Computed values

r2SCAN predicts that Ti3Mo2Si3C (space group P63/mcm) has a density of 5.88 g/cm³, a signed distance to the hull of all other phases (positive above) of -30 meV atom⁻¹, an energy of cohesion of 5.98 eV per atom and a DOS at EF of 0.50 per eV per atom.
r2SCAN predicts that Ti2Cr2AlC3 (space group P63/mmc) has a density of 4.96 g/cm³, a signed distance to the hull of all other phases (positive above) of -2 meV atom⁻¹ and a DOS at EF of 0.20 per eV per atom.
r²SCAN+rVV10 predicts that Ca2ScSbN4 (space group No. 13) has a density of 4.93 g/cm³, a signed distance to the hull of all other phases (positive above) of 31 meV atom⁻¹ and an energy of cohesion of 4.93 eV per atom.
r2SCAN predicts that CoNbO4 (space group No. 12) has a density of 5.10 g/cm³, a signed distance to the hull of all other phases (positive above) of 38 meV atom⁻¹ and an energy of cohesion of 5.95 eV per atom.
r2SCAN predicts that CaAu5Al (space group No. 119) has a density of 13.21 g/cm³, a signed distance to the hull of all other phases (positive above) of 13 meV atom⁻¹, an energy of cohesion of 3.77 eV per atom and a DOS at EF of 0.33 per eV per atom.
r²SCAN+rVV10 gives CsSc6Mg6B18 (space group No. 189) a density of 2.71 g/cm³, a signed distance to the hull of all other phases (positive above) of 48 meV atom⁻¹, an energy of cohesion of 5.39 eV per atom and a DOS at EF of 0.28 per eV per atom.
r2SCAN predicts that MoFe6Sb4 (space group No. 107) has a density of 7.58 g/cm³, a signed distance to the hull of all other phases (positive above) of 221 meV atom⁻¹, an energy of cohesion of 3.76 eV per atom and a DOS at EF of 0.49 per eV per atom.
Experimentally, CaMn2O4 (marokite, Pbcm) has a density of 4.64 g/cm³ (measured specific gravity). r²SCAN+U gives CaMn2O4 (space group No. 174) a density of 4.57 g/cm³ and a signed distance to the hull of all other phases (positive above) of 98 meV atom⁻¹.
r²SCAN+rVV10 predicts that CsHf12B16Sb8 (space group P-3m1) has a density of 8.81 g/cm³, a signed distance to the hull of all other phases (positive above) of 86 meV atom⁻¹, an energy of cohesion of 6.33 eV per atom and a DOS at EF of 0.22 per eV per atom.
PBEsol gives Ti12Ga5C6Te (space group No. 187) a density of 5.72 g/cm³, a signed distance to the hull of all other phases (positive above) of 35 meV atom⁻¹ and a DOS at EF of 0.32 per eV per atom.
r²SCAN+rVV10 predicts that RbK2Sc9Te12 (space group No. 162) has a density of 4.99 g/cm³, a signed distance to the hull of all other phases (positive above) of 5 meV atom⁻¹, an energy of cohesion of 4.36 eV per atom and a DOS at EF of 0.39 per eV per atom.
r2SCAN gives CrFe2Pt4 (space group No. 12) a density of 15.66 g/cm³, a signed distance to the hull of all other phases (positive above) of 15 meV atom⁻¹, an energy of cohesion of 5.43 eV per atom and a DOS at EF of 0.60 per eV per atom.